Computed values

Ga$_3$NiHf$_2$ (R$\bar{3}$m, No. 166), partner: Mg(0001)
functional: r2SCAN+rVV10
work of adhesion to Mg(0001) (r2SCAN+rVV10): 2.10 J/m²
W$_{ad}$/W$_{coh}$ with Mg(0001) (r²SCAN+rVV10): 1.484

Cu (001)/Sb$_2$O$_3$ (100)
functional: r2SCAN+rVV10
equilibrium interface separation d$_{eq}$: 2.27 Å

cubic Rb$_2$S (111)/cubic Ge (100), lattice match 2
functional: r2SCAN+rVV10
ideal work of separation (W$_{sep}$): 0.685 J/m²
shortest interfacial contact distance: 2.43 Å
interface dipole potential step ΔV: -3.11 eV

tetragonal V$_8$N (110) on a tetragonal AgAlSe$_2$ (101) substrate
functional: r2SCAN+rVV10 with HSE06 band edges
remark: this method failed a lab check: a barrier's change between two metals on one substrate
n-type SBH: 0.420 eV
p-type SBH: 1.89 eV

Cu (111)/tungsten carbide-structured TaN (10$\bar{1}$0)
functional: r2SCAN+rVV10
separation work: 2.10 J/m²
adhesion energy W$_{ad}$ (capped at twice the metal's surface energy): 2.10 J/m²
angle of contact: 82.2 °
equilibrium interface separation d$_{eq}$: 1.91 Å

Fm-3m Rh(111) on Pmmn Cu3Sn(100)
functional: r2SCAN+rVV10
ideal work of separation (W$_{sep}$): 4.09 J/m²
shortest interfacial contact distance: 2.64 Å
work function of Rh minus that of Cu$_3$Sn: 0.409 eV

a-SiO$_2$/(Te,B)O$_x$/a-HfO$_2$ (Te:B = 75:25 in the interlayer)
functional: r²SCAN
remark: a learned potential made the glass
ΔV$_{th}$: -0.722 V
added stack thickness Δt: 3.26 Å
E$_{form}$ per cation w.r.t. crystalline oxide: -0.168 eV

Bi3Ba on amorphous HfO2
functional: r²SCAN
remark: a learned potential made the glass; this method failed a lab check: effective work function on HfO₂
effective work function of the metal on the dielectric: 3.54 eV

LaYO$_3$ (lanthanum yttrium oxide) (Ibca, No. 73)
functional: r²SCAN
shear modulus: 52 GPa
E-modulus: 139 GPa

rhombohedral Al$_2$O$_3$ (01$\bar{1}$2) with a cubic Lu$_2$Ti$_2$O$_7$ (100) overlayer
functional: r2SCAN+rVV10 with HSE06 band edges
hole barrier from Lu$_2$Ti$_2$O$_7$ into Al$_2$O$_3$: -0.579 eV
electron barrier from Al$_2$O$_3$ into Lu$_2$Ti$_2$O$_7$: -4.50 eV

tetragonal ZrO$_2$ (100)/monoclinic InTaO$_4$ (110)
functional: r2SCAN+rVV10
ideal work of separation (W$_{sep}$): 3.24 J/m²
shortest interfacial contact distance: 1.99 Å
interface dipole potential step ΔV: -0.912 eV

cubic TiN (100)/chalcopyrite CuAlTe$_2$ (001)
functional: r2SCAN+rVV10
remark: this method failed a lab check: work of separation
ideal work of separation (W$_{sep}$): 0.481 J/m²

cubic ZrB$_{12}$ (110)/rock-salt MgO (100)
functional: r2SCAN+rVV10
shortest interfacial contact distance: 1.52 Å
interface dipole potential step ΔV: 3.37 eV

tetragonal ScVO$_4$ (101)/cubic AlP (110)
functional: r2SCAN+rVV10
ideal work of separation (W$_{sep}$): 1.02 J/m²
shortest interfacial contact distance: 1.85 Å
interface dipole potential step ΔV: -1.58 eV

SiGe (110) with an YSi overlayer
functional: r2SCAN with HSE06 band edges
n-type SBH: 0.707 eV
p-type SBH: 0.327 eV

cubic ZrN (100)/rock-salt LiI (100)
functional: r2SCAN+rVV10
shortest interfacial contact distance: 2.02 Å
interface dipole potential step ΔV: -0.0994 eV

hexagonal YGa$_2$ (10$\bar{1}$1)/fcc Cu (111), lattice match 2
functional: r2SCAN+rVV10
ideal work of separation (W$_{sep}$): 2.66 J/m²
shortest interfacial contact distance: 2.41 Å
work function of YGa$_2$ minus that of Cu: -0.796 eV

AlAs(111)A/Ag2BaSnSe4(010) interface
functional: r2SCAN+rVV10 with HSE06 band edges
hole barrier from AlAs into Ag$_2$BaSnSe$_4$: -1.39 eV
electron barrier from Ag$_2$BaSnSe$_4$ into AlAs: -0.284 eV

tetragonal NbTe$_4$ (111) on a rhombohedral MoS$_2$ (0001) substrate
functional: r2SCAN+rVV10 with HSE06 band edges
remark: this method failed a lab check: a barrier's change between two metals on one substrate
n-type SBH: 0.449 eV
p-type SBH: 0.961 eV

a-SiO$_2$/(Rb,Sn)O$_x$/a-HfO$_2$ (Rb:Sn = 75:25 in the interlayer)
functional: r²SCAN
remark: a learned potential made the glass
added stack thickness Δt: 2.79 Å
E$_{form}$ per cation w.r.t. crystalline oxide: -1.36 eV

I4/mcm Ta5Si3(110) on I-42d CuInTe2(110)
functional: r2SCAN+rVV10
remark: this method failed a lab check: work of separation
ideal work of separation (W$_{sep}$): 2.44 J/m²

hexagonal LaZn$_5$ (11$\bar{2}$1)/cubic TiC (100)
functional: r2SCAN+rVV10
ideal work of separation (W$_{sep}$): 2.17 J/m²
shortest interfacial contact distance: 1.97 Å
work function of LaZn$_5$ minus that of TiC: -0.738 eV

orthorhombic Mo$_2$C (010)/B2 HoRh (110)
functional: r2SCAN+rVV10
ideal work of separation (W$_{sep}$): 3.56 J/m²
shortest interfacial contact distance: 2.04 Å

monoclinic Cu$_2$GeSe$_3$ (010) with a cubic CdTe (110) overlayer
functional: r2SCAN+rVV10 with HSE06 band edges
hole barrier from CdTe into Cu$_2$GeSe$_3$: -0.116 eV
electron barrier from Cu$_2$GeSe$_3$ into CdTe: 0.692 eV